Calculated properties

Task: estimate the r²SCAN result for Ca3Ag2(100) [P4/mbm] (16.0 Å thick).
Answer: γ_surf 0.69 J m-2

Task: estimate the HSE result for Au2Al(010) [Cmc2_1] (8.8 Å thick) (remark: doubtful: it includes the strain energy of another functional's geometry).
Answer: γ_surf 1.18 J m-2

Task: estimate the optPBE-vdW result for Nb2GaC MAX phase(11-20) (7.8 Å thick) (remark: doubtful: it includes the strain energy of another functional's geometry).
Answer: γ_surf 2.54 J m-2

Task: estimate the vdW-DF3-opt1 result for the (110) surface of TiNi2Cu [P4/mmm] (4.3 Å film) (remark: doubtful: it includes the strain energy of another functional's geometry).
Answer: γ_surf 1.93 J m-2

Q: What does HSE give for AgCuGa4(101) [P4/mmm] (13.7 Å thick) (remark: doubtful: it includes the strain energy of another functional's geometry)?
A: The γ_surf is 0.78 J m-2.

Q: What does SevenNet-0 (machine-learned potential) give for the (0001) surface of La3Co3Sb [P63/m] (10.6 Å film)?
A: The γ_surf is 0.74 J m-2.

Task: estimate the HSE result for VMo4Si3(101) [I4/mcm] (6.4 Å thick) (remark: doubtful: it includes the strain energy of another functional's geometry).
Answer: γ_surf 2.64 J m-2

Q: What does GGA-PBEsol give for CdZn4S2Se3(11-20) [R3m] (4.0 Å thick)?
A: The γ_surf is 0.34 J m-2.

Q: What does MS2 give for ScInSe2(11-20) [R-3m] (5.8 Å thick) (remark: doubtful: it includes the strain energy of another functional's geometry)?
A: The γ_surf is 0.70 J m-2.

Task: estimate the DFT-LDA result for the (001) surface of WMo4Ge10 [Fmmm] (11.7 Å film) (remark: doubtful: it includes the strain energy of another functional's geometry).
Answer: γ_surf 2.04 J m-2

Task: estimate the r²SCAN result for Ca3Co4Ga2(001) [C2/m] (7.7 Å thick).
Answer: γ_surf 1.05 J m-2

Q: What does PET-OMAD-S (machine-learned potential) give for Sc3Ru2PdIn3(10-10) [P-62m] (13.2 Å thick)?
A: The γ_surf is 1.36 J m-2.

Q: What does EAM (force field) give for Ag3Al(001) [C2/c] (11.7 Å thick)?
A: The γ_surf is 0.94 J m-2.

Task: estimate the GGA-PBEsol result for the (110) surface of Ti5Ru4Pd [P4/mmm] (8.7 Å film).
Answer: γ_surf 2.44 J m-2

Task: estimate the r²SCAN+D3(BJ)-ATM result for MgZnTe2(010) [Pna2_1] (8.9 Å thick).
Answer: γ_surf 0.39 J m-2

Task: estimate the r²SCAN result for the (010) surface of La6NO5 [C2/m] (10.9 Å film).
Answer: γ_surf 1.27 J m-2

Task: estimate the SevenNet-l3i5 (machine-learned potential) result for Ag5Zn2Ga4(100) [C2/m] (9.2 Å thick).
Answer: γ_surf 0.72 J m-2

Q: What does DFT-LDA give for UCoAs2(100) [P4/nmm] (7.8 Å thick) (remark: doubtful: it includes the strain energy of another functional's geometry)?
A: The γ_surf is 1.50 J m-2.

Task: estimate the r²SCAN result for Mg5AgIn4(110) [P4/mmm] (9.2 Å thick).
Answer: γ_surf 0.68 J m-2

Q: What does r²SCAN give for Sc4CoSb(010) [C2/c] (12.2 Å thick)?
A: The γ_surf is 0.84 J m-2.

Q: What does TM give for MgIr2Sn2(0001) [P-3m1] (10.8 Å thick) (remark: doubtful: it includes the strain energy of another functional's geometry)?
A: The γ_surf is 1.09 J m-2.

Task: estimate the r²SCAN result for the (110) surface of Ta3Cr [P4/mmm] (6.7 Å film).
Answer: γ_surf 2.80 J m-2

Task: estimate the r²SCAN result for Sc5TiIn6(001) [Immm] (6.6 Å thick).
Answer: γ_surf 1.06 J m-2

Q: What does DFT-LDA give for AlB2-type YB2(10-11) [P6/mmm] (11.4 Å thick) (remark: doubtful: it includes the strain energy of another functional's geometry)?
A: The γ_surf is 2.10 J m-2.